First-principles data

Calculations on a Si vacancy with added 2 H near the interface of SiO2 on Si(001) (model 3) (3.4 Å into the Si from interface 1) with HSE (remark: one site in one model) yield a net spin moment (charge state 0) of 0.00 μB.
With HSE, we obtain for an N vacancy near the interface of Si3N4 on the polar faces of GaN (3.9 Å into the GaN from interface 1, the Ga face, (0001), of GaN against Si3N4, at a site bonded to 4 Ga) (remark: one site in one model) a net spin moment (charge state +1) of 0.00 μB and a shortest distance across the vacancy, Ga-Ga (charge state +1) of 3.06 Å.
Calculations on Sb adatom on freestanding monolayer 1T-HfS2 with HSE (remark: such sites, shapes and spins missed their lab check) yield a net spin moment (charge +2) of 1 μB, a distance from the Sb atom to its nearest neighbour, S (charge +2) of 2.47 Å, a height of the Sb atom above the sheet's outer atomic plane (charge +2) of 1.77 Å, a Bader charge of the Sb atom (charge +2) of 1.07 e, a net spin moment (charge +1) of 2 μB and a distance from the Sb atom to its nearest neighbour, S (charge +1) of 2.46 Å.
Calculations on W on Mo's site beside a vacancy of S in free-standing monolayer 2H-MoS2 with HSE (remark: such sites, shapes and spins missed their lab check) yield a net spin moment (charge -1) of 1 μB, a distance from the W atom to its nearest neighbour, S (charge -1) of 2.36 Å and a Bader charge of the W atom (charge -1) of 1.28 e.
Calculations on interstitial hydrogen near the interface of a HfO2/SiO2 stack on Si0.75Ge0.25(001) strained to the Si lattice (0.6 Å into the amorphous SiO2 from interface 4, the lower (001) face of Si0.75Ge0.25 against SiO2, bonded to 2 Si at charge +1, bonded to 1 Si at charge -1) with HSE (remark: one site in one model) yield a net spin moment (charge state 0) of 1 μB, a length of the H atom's shortest bond, to Si (charge state 0) of 1.481 Å, an intrinsic atomic orbital (IAO) charge of the H atom (charge state 0) of -0.12 e and a largest Hirshfeld spin of one atom, on Ge (charge state 0) of 0.44 μB.
Calculations on an N dangling bond (backed by three Ga) with S in place of the N near the interface of SiO2 on the polar faces of GaN (1.0 Å into the GaN from interface 2, the N face, (000-1), of GaN against SiO2) with HSE (remark: one site in one model) yield a net spin moment (charge state +1) of 1 μB, a length of the S atom's shortest bond, to Ga (charge state +1) of 2.271 Å, an intrinsic atomic orbital (IAO) charge of the S atom (charge state +1) of 0.04 e and a largest Hirshfeld spin of one atom, on S (charge state +1) of 0.39 μB.
Calculations on near-interfacial H_i defect in an a-Al2O3/a-InGa3Zn2O8 stack (6.4 Å into the amorphous InGa3Zn2O8 from interface 1, bonded to 1 O at charge +1, bonded to 2 Zn at charge -1) with HSE (remark: one site in one model) yield a net spin moment (charge state -1) of 0.00 μB, a length of the H atom's shortest bond, to Zn (charge state -1) of 1.609 Å and an intrinsic atomic orbital (IAO) charge of the H atom (charge state -1) of -0.52 e.
Calculations on an O vacancy with added N near the HfO2/Si(001) interface (0.3 Å into the amorphous HfO2 from interface 1, the upper (001) face of Si against HfO2) with HSE (remark: one site in one model) yield a net spin moment (charge state -1) of 0.00 μB, a length of the N atom's shortest bond, to Si (charge state -1) of 1.705 Å and an intrinsic atomic orbital (IAO) charge of the N atom (charge state -1) of -1.09 e.
Calculations on a (Si2Al)≡N• dangling bond near the Si3N4/polar Al0.25Ga0.75N interfaces (1.1 Å into the amorphous Si3N4 from interface 1, the metal face, (0001), of Al0.25Ga0.75N against Si3N4) with HSE (remark: one site in one model) yield a net spin moment (charge state -1) of 0.00 μB, a length of the N atom's shortest bond, to Si (charge state -1) of 1.739 Å and an intrinsic atomic orbital (IAO) charge of the N atom (charge state -1) of -1.10 e.
Calculations on Cl on S's site in free-standing monolayer GaS with HSE (remark: such sites, shapes and spins missed their lab check) yield a net spin moment (charge -1) of 0.0 μB, a distance from the Cl atom to its nearest neighbour, Ga (charge -1) of 2.25 Å and a Bader charge of the Cl atom (charge -1) of -0.64 e.
With HSE, we obtain for a freestanding buckled arsenene monolayer with one adsorbed Pt atom (remark: the same atoms are lower as another defect; such sites, shapes and spins missed their lab check) a net spin moment (charge -2) of 0.0 μB, a distance from the Pt atom to its nearest neighbour, As (charge -2) of 2.50 Å and a Bader charge of the Pt atom (charge -2) of -0.42 e.
With HSE, we obtain for near-interfacial V_O defect with one N atom added, a-HfO2 on a-InGaZn4O7 (6.7 Å into the amorphous InGaZn4O7 from interface 1) (remark: one site in one model) a net spin moment (charge state +1) of 0.00 μB, a length of the N atom's shortest bond, to O (charge state +1) of 1.521 Å and an intrinsic atomic orbital (IAO) charge of the N atom (charge state +1) of -0.72 e.
Calculations on an O vacancy near the interface of Al2O3 on Si(001) (3.8 Å into the amorphous Al2O3 from interface 2, the lower (001) face of Si against Al2O3, at a site bonded to 3 Al) with HSE (remark: one site in one model) yield a net spin moment (charge state +2) of 0.00 μB and a shortest distance across the vacancy, Al-Al (charge state +2) of 3.45 Å.
Calculations on In adatom on freestanding monolayer 1T-PtSe2 with HSE (remark: the spin is unsure; such sites, shapes and spins missed their lab check) yield a net spin moment (charge -1) of 2 μB.
With HSE, we obtain for an O vacancy near the interface of amorphous Hf0.5Zr0.5O2 on amorphous SiO2 (5.6 Å into the amorphous Hf0.5Zr0.5O2 from interface 1, at a site bonded to 3 Zr) (remark: one site in one model) a net spin moment (charge state 0) of 0.00 μB and a shortest distance across the vacancy, Zr-Zr (charge state 0) of 2.91 Å.
Calculations on oxygen vacancy (V_O) in the vicinity of the GeO2/Ge(001) interface (3.5 Å into the amorphous GeO2 from interface 2, at a site bonded to 2 Ge) with HSE (remark: one site in one model) yield a net spin moment (charge state +2) of 0.00 μB and a shortest distance across the vacancy, Ge-Ge (charge state +2) of 6.30 Å.
Calculations on W replacing Hf near the interface of an amorphous HfO2 layer on amorphous InGa3Zn2O8 (0.6 Å into the amorphous HfO2 from interface 2, at a site bonded to 6 O) with HSE (remark: one site in one model) yield a net spin moment (charge state +2) of 0.00 μB, a length of the W atom's shortest bond, to O (charge state +2) of 1.815 Å and an intrinsic atomic orbital (IAO) charge of the W atom (charge state +2) of 2.04 e.
With HSE, we obtain for a Ge dangling bond (backed by two Ge and one Si) with added H near the interface of SiO2 on relaxed Si0.25Ge0.75(001) (0.5 Å into the Si0.25Ge0.75 from interface 2) (remark: one site in one model) a net spin moment (charge state 0) of 0.00 μB.
With HSE, we obtain for substitutional As at a Si dangling-bond site back-bonded to three N atoms near the SiO2/Si3N4 interface (2.0 Å into the amorphous Si3N4 from interface 1) (remark: one site in one model) a net spin moment (charge state 0) of 0.00 μB, a length of the As atom's shortest bond, to N (charge state 0) of 1.831 Å and an intrinsic atomic orbital (IAO) charge of the As atom (charge state 0) of 1.01 e.
Calculations on V_N near the interface of coherently strained Al0.25Ga0.75N on GaN(0001) (4.2 Å into the GaN from interface 1, the Ga face, (0001), of GaN against Al0.25Ga0.75N, at a site bonded to 4 Ga) with HSE (remark: one site in one model) yield a net spin moment (charge state +2) of 1 μB, a shortest distance across the vacancy, Ga-Ga (charge state +2) of 3.51 Å and a largest Hirshfeld spin of one atom, on Ga (charge state +2) of 0.15 μB.
Calculations on vanadium on W's site beside O on Se's site in free-standing monolayer 2H-WSe2 with HSE (remark: such sites, shapes and spins missed their lab check) yield a net spin moment (charge +1) of 2 μB, a distance from the V atom to its nearest neighbour, O (charge +1) of 2.01 Å, a Bader charge of the V atom (charge +1) of 1.41 e, a distance from the O atom to its nearest neighbour, V (charge +1) of 2.01 Å, a Bader charge of the O atom (charge +1) of -1.18 e and a net spin moment (charge 0) of 1 μB.
With HSE, we obtain for an O vacancy near the Al2O3/4H-SiC(0001) interface (5.4 Å into the amorphous Al2O3 from interface 1, the Si face, (0001), of 4H-SiC against Al2O3, at a site bonded to 3 Al) (remark: one site in one model) a net spin moment (charge state 0) of 0.00 μB and a shortest distance across the vacancy, Al-Al (charge state 0) of 2.63 Å.
With HSE, we obtain for a missing gallium atom with 2 added H near the interface of amorphous SiO2 on amorphous InGaZnO4 (2.6 Å into the amorphous InGaZnO4 from interface 1) (remark: one site in one model) a net spin moment (charge state 0) of 1 μB and a largest Hirshfeld spin of one atom, on O (charge state 0) of 0.84 μB.
Calculations on near-interfacial H_i defect in an a-HfO2/a-SiO2 stack (2.5 Å into the amorphous SiO2 from interface 2, bonded to 1 O at charge +1, bonded to 1 Si at charge -1) with HSE (remark: one site in one model; the H stays a proton, with its electrons on the stack's own atoms) yield a net spin moment (charge state 0) of 1 μB, a length of the H atom's shortest bond, to O (charge state 0) of 0.970 Å, an intrinsic atomic orbital (IAO) charge of the H atom (charge state 0) of 0.42 e and a largest Hirshfeld spin of one atom, on Si (charge state 0) of 0.69 μB.